Simulation summary

Formula; Space group; Theory; Remark; ΔE_mix vs. I-4m2 ScAgCr2O8 and I-4m2 ScAgW2O8 [meV/atom]
Sc2Ag2CrW3O16; P-4m2; MS0; doubtful: it includes the strain energy of another functional's geometry; -19.46